Simulation summary

Calculations on the C16 Zr₂Ni(3 1 0) surface (spin-unpolarized) with r²SCAN+rVV10 yield a workfunction of 3.80 eV.

Calculations on the (11-20) surface of LiNi3Ga4 [R-3m] (no spin) with r2SCAN yield a workfunction of 4.06 eV.

With r2SCAN, we obtain for the trigonal Pr₃Al₄Si₆(10-15) surface [P-3m1, No. 164] a workfunction of 4.07 eV.

Calculations on the orthorhombic ordered Hf₀.₅Ti₁.₅N(0 1 0) surface [Amm2, No. 38] with r2SCAN yield a workfunction of 3.61 eV.

With r2SCAN, we obtain for the tetragonal Dy₂MgSi₂(3 0 1) surface [P4/mbm, No. 127] a workfunction of 3.64 eV.

Calculations on the orthorhombic NbIrSi(0 1 3) surface [Pnma, No. 62] with r2SCAN yield a workfunction of 4.48 eV.

Calculations on the (105) surface of ScZr2N2 [Immm] with r2SCAN yield a workfunction of 2.81 eV.

Calculations on the orthorhombic SrPdGa₂(0 4 1) surface [Cmcm, No. 63] with r2SCAN yield a workfunction of 3.35 eV.

With r2SCAN, we obtain for the monoclinic GeIrSe(1 0 0) surface [P2₁, No. 4] a workfunction of 5.04 eV.

Calculations on the (101) surface of Sc5Rh2Ga4 [Pbam] with r2SCAN yield a workfunction of 3.48 eV.

With r2SCAN, we obtain for the hexagonal Ni₂Ga(11-20) surface [P6₃/mmc, No. 194] (spin-unpolarized) a workfunction of 4.91 eV.

Calculations on the orthorhombic Sr₃Au₄Ga₄(1 1 4) surface [Immm, No. 71] with r2SCAN yield a workfunction of 3.43 eV.

With r2SCAN, we obtain for the tetragonal Sr₂Bi(1 1 2) surface [I4/mmm, No. 139] a workfunction of 2.80 eV.

With r2SCAN, we obtain for the (201) surface of Rh3Sn4 [Pnma] a workfunction of 4.40 eV.

Calculations on the tetragonal Y₃Si₂(2 1 1) surface [P4/mbm, No. 127] with r2SCAN yield a workfunction of 3.27 eV.

Calculations on the hexagonal CrAs(10-12) surface [P6₃/mmc, No. 194] with r2SCAN yield a workfunction of 4.62 eV.